At the MACE-MPA-0 (machine-learned potential) level, trigonal Hf₃ScC₂O₂ [P3m1] shows a volume of 12.4 Å³ per atom.
At the HSE06+D3 level, monoclinic SbAs₃Se₆ [P2₁/m] (under uniaxial strain of +1.6% in the [100] direction) shows a volume of 25.5 Å³ per atom.
At the PET-OMAD-S (machine-learned potential) level, orthorhombic Nb₂TaTi₃GeSi₂ [Amm2] shows a volume of 15.7 Å³ per atom.
At the MACE-MPA-0 (machine-learned potential) level, rhombohedral ZnNi₂IrSc₄ [R3̄m] (under uniaxial strain of -1.5% in the [11̄00] direction) shows a volume of 16.8 Å³ per atom.